[r2SCAN molecular dynamics] hydroxylated monoclinic HfO2(001), with 7.6 bridging OH per nm², after adding 7.6 HF per nm², one impact of a neutral 50 eV Ar atom, incident along the normal, aimed at a point 0.1 Å from the highest Hf atom, on a line that passes 0.70 Å from F at the top and 1.99 Å from H at the top, slab at 0 K (remark: not checked against measurements; the total energy wasn't well conserved; one trajectory, not a mean): rotational and vibrational kinetic energy of the H2O ejected from the front (as it comes clear, the higher of its 2 distinct values) = 0.48 eV, energy along the normal that the H2O ejected from the front lacks to escape = 0.07 eV, lateral kinetic energy of the H2O ejected from the front (as it comes clear) = 0.03 eV